transition-state theory on rev-vdW-DF2//r²SCAN+rVV10 run on clean W(110), (cyclopentadienyl)tris(dimethylamido)hafnium adsorbed on a full inhibitor layer of (dimethylamino)trimethylsilane (bound by SiMe3(NMe2) → SiC5H14N* + ½ H2; 2.0 per nm²), less one molecule per cell,, at a gas pressure of 10 Pa, in a 1.48 nm² simulation cell (remark: not checked against measurements; with estimated vibrations) finished: log10 of the fractional coverage of physisorbed or chemisorbed intact molecules in equilibrium with the gas at 250 °C, not counting reactions = -1.3
transition-state theory on rev-vdW-DF2//r²SCAN+rVV10 run on amorphous SiO2 with 4.1 OH per nm², Mo(CO)6 adsorbed on a full inhibitor layer of benzotriazole (bound by benzotriazole + OH* → C6H4N3* + H2O; 2.1 per nm²), 1.45 nm² cell, gas at 10 Pa (remark: not checked against measurements; one patch of a glass that a learned potential made; the slab has a lower form; with estimated vibrations) finished: log10 of the fractional coverage of physisorbed or chemisorbed intact molecules in equilibrium with the gas at 250 °C, not counting reactions = -7.7
transition-state theory on HSE06-D3(BJ)//r²SCAN+rVV10 run on amorphous Al2O3 with 7.2 OH per nm², CF3COOH adsorbed, 1.11 nm² cell, gas at 10 Pa (remark: not checked against measurements; one patch of a glass that a learned potential made; the slab has a lower form) finished: log10 of the fractional coverage of physisorbed or chemisorbed intact molecules in equilibrium with the gas at 250 °C, not counting reactions = -2.0
transition-state theory on r²SCAN+rVV10 run on amorphous Si3N4 with 4.3 NH2 and 4.3 NH per nm², carrying the product of N-H* + RuCp2 → N-Ru(C5H5)* + CpH, H2 adsorbed, at a gas pressure of 10 Pa, in a 1.16 nm² simulation cell (remark: not checked against measurements; one patch of a glass that a learned potential made; the reference surface relaxed to a lower form; the slab has a lower form) finished: log10 of the fractional coverage of physisorbed or chemisorbed intact molecules in equilibrium with the gas at 250 °C, not counting reactions = -8.1
transition-state theory on r²SCAN+rVV10 run on clean Ru(0001), tetrakis(dimethylamido)hafnium adsorbed on a full inhibitor layer of iodoethane (bound by EtI → C2H4* + I* + ½ H2; 2.5 per nm²), at a gas pressure of 10 Pa, in a 1.57 nm² simulation cell (remark: not checked against measurements; with estimated vibrations) finished: log10 of the fractional coverage of physisorbed or chemisorbed intact molecules in equilibrium with the gas at 250 °C, not counting reactions = -6.4
transition-state theory on optB88-vdW//r²SCAN+rVV10 run on clean Mo(110), H2O adsorbed on a full inhibitor layer of acetylacetone (enol) (bound by Hacac → C5H7O2* + ½ H2; 3.3 per nm²), at a gas pressure of 10 Pa, in a 1.54 nm² simulation cell (remark: r2SCAN+rVV10 missed its lab check on layers' densities and losses; includes a rearrangement of the surface; the reference surface relaxed to a lower form) finished: log10 of the fractional coverage of physisorbed or chemisorbed intact molecules in equilibrium with the gas at 250 °C, not counting reactions = -11.1
transition-state theory on r²SCAN+rVV10 run on clean (100) surface of TiN, tricarbonyl(trimethylenemethane)ruthenium adsorbed on a full inhibitor layer of bis(dimethylamino)dimethylsilane (bound by SiMe2(NMe2)2 → SiC4H12N* + C2H6N*; 1.1 per nm²), less one molecule per cell,, at a gas pressure of 10 Pa, in a 1.78 nm² simulation cell (remark: not checked against measurements; its electronic state is in doubt; the adsorbed precursor has a lower state, perhaps behind a barrier; with estimated vibrations) finished: log10 of the fractional coverage of physisorbed or chemisorbed intact molecules in equilibrium with the gas at 250 °C, not counting reactions = -6.3